Simulation summary

When the gas-phase reaction Mn(tfac)2 → Mn(tfac) + tfac (tfac: trifluoroacetylacetonato) is calculated with PBE0-D3(BJ), the length of the Mn-O bond to the dissociating ligand before dissociation is 2.025 angstrom, the total Wiberg-Mayer bond order to the leaving ligand is 0.55, the net charge on the dissociating ligand in the undissociated reactant from Bader analysis is -0.78 e and the electronic dissociation energy to frozen fragments is 504 kJ mol⁻¹.
We ran r²SCAN on an In atom (bonded to 5 O; 3.48 Å from the defect) at an O vacancy holding one H (charge +1; as H on metal; the missing O was bonded to 2 In and 2 Zn; nearest metals Zn at 2.0 Å, Zn at 2.0 Å, In at 2.1 Å, Zn at 3.2 Å and Ga at 3.3 Å) in non-crystalline InGaZnO4 formed by cooling at 270 kelvin per picosecond (remark: not checked against measurements; a learned potential made the glass; includes a lasting rearrangement of the glass; without the cell's charged background, about 0.2 eV higher per unit of positive charge; with the core hole its sign may differ) and found that its ΔEB(In 1s, initial state) with respect to the pristine-film In average is 0.38 eV and its initial-state In 1s core-level shift (CLS) from the same atom's binding energy in the pristine structure is 0.09 eV.
We ran ωB97M-V/SMD//B3LYP-D4 on the cleavage of the Si–C bond in Si(OH)3-CH2SiH3 (model cluster for SiC or SiCO) by aqueous OH⁻ (with 2 extra explicit water molecules and 1 M etchant, via an associative route) (remark: this method missed its lab check; the change with temperature is unreliable) and found that its Gibbs free energy of activation ΔG‡ at 80 °C for the greatest climb from the reactants or any previously reached minimum is 96.1 kJ mol⁻¹ and its log10 of the reaction rate per bond in 1/s from the Eyring equation at 80 °C with 1 M etchant is -1.4.
When BaAl2Ge2 in I4/mmm (r2SCAN structure) is calculated with r²SCAN, the average Fermi velocity is 5.22 ×10⁵ m/s.